{"compound": "Pd4CoNi3Ge4", "space_group": "I-42m", "method": "MS-PBEl", "remark": "doubtful: it includes the strain energy of another functional's geometry", "alloy formation enthalpy from the P4/nmm parent compounds PdNiGe and PdCoGe [meV atom⁻¹]": -11.51}